Task: estimate the PBEsol on HSE06 geometries result for Y substituting for Hf next to S substituting for O in baddeleyite-type hafnium(IV) oxide (charge 0, spin 1/2, on the O site with 3 Hf at a mean 2.08 Å, about C1 symmetry, nucleus: O with 3 Hf at 2.06 to 2.24 Å and 1 S at 2.35 Å, 2.35 Å from the atom with the most spin) (remark: this charge is never the stable one).
Answer: ¹⁷O isotropic hyperfine coupling constant -36.1 MHz, axial component of the ¹⁷O hyperfine tensor, (A∥ − A_iso)/2 -41.5 MHz, ¹⁷O quadrupole coupling constant -2.84 MHz and spin-up minus spin-down electron count in the atom's Voronoi cell 0.260 electrons

Q: What does r²SCAN on HSE06 geometries give for Cr substituting for Al in α-aluminum(III) oxide (R-3c) (charge -1, spin 2, about C1 symmetry, nucleus: O with 3 Al at 1.80 to 1.91 Å and 1 Cr at 2.02 Å, 2.02 Å from the atom with the most spin) (remark: in a test radical the isotropic part was over 25% off the all-electron value)?
A: The ¹⁷O isotropic hyperfine coupling constant is -6.23 MHz and the axial component of the ¹⁷O hyperfine tensor, (A∥ − A_iso)/2 is -0.50 MHz.